Calculated properties

an extra Na atom in amorphous Zr41Si11N48, relaxed from the largest voids, mean over sites by r2SCAN (remark: not checked against measurements; a learned potential made the glass) => solution energy (against bulk Na) 0.30 eV
Pd at the coincidence interface of Rh(111) with β-Si3N4(0001), one solute atom per 1.56 nm², matched at 25:3 surface cells, rotated by 30°, Si3N4 strained by 2% and 2% by r2SCAN (remark: not checked against measurements; an idealized interface, with no sites tried inside the Si3N4; the host has moments that may be an artifact; the fracture surfaces are metastable) => free-surface segregation energy from a substitutional site in bulk Rh (negative if bound) (solute on the Rh fracture surface) -0.45 eV
amorphous In-Ga-Zn oxide (In:Ga:Zn = 1:1:2), O atom (neighbours Zn at 1.96 Å (which has 4 O), Zn at 1.99 Å (3 O), Zn at 2.05 Å (4 O), In at 2.08 Å (6 O); 2.52 Å from the defect) at an O vacancy with one H 2.1 Å away (charge -1; as H on metal; the missing O was bonded to 2 Ga and 1 Zn; the metals nearest to the vacant site are Ga at 1.4 Å, Ga at 1.4 Å, Zn at 2.1 Å, In at 3.1 Å and Zn at 3.1 Å) by HSE06 on r²SCAN geometries (remark: such values missed their lab check; a learned potential made the glass; metals trap two of the electrons, and in HSE06 such forms are almost never as stable as charge +1) => quadrupole coupling C_Q of ¹⁷O -3.57 MHz, field-gradient asymmetry η 0.23
a-InZnO (In:Zn = 1:2), O atom (neighbours In at 2.04 Å (which has 5 O), In at 2.10 Å (6 O), In at 2.20 Å (5 O), Zn at 2.40 Å (5 O)), defect-free, quenched sample 4, 1 eV broadening, energy scale calibrated to ZnO's measured peak by LAK with a full core hole on r²SCAN geometries (remark: such values missed their lab check; a learned potential made the glass) => onset of the O K-edge absorption (where the cross-section reaches 0.25 Mb) 531.05 eV, centroid of the O K-edge absorption (over 528 to 548 eV) 538.52 eV, peak energy of the O K-edge absorption (1st of 5 peaks) 533.4 eV, peak energy of the O K-edge absorption (2nd of 5 peaks) 536.7 eV, peak energy of the O K-edge absorption (3rd of 5 peaks) 540.0 eV, peak energy of the O K-edge absorption (4th of 5 peaks) 541.4 eV